Calculated properties

When Ni substituting for Sc at the Σ5 (310)[001] symmetric tilt grain boundary in L12 Al3Sc (0.95 solute atoms per nm²) is calculated with r2SCAN (remark: not checked against measurements), the energy of segregation from the same kind of site in bulk Al₃Sc to the most stable site (negative if bound) is -1.22 eV.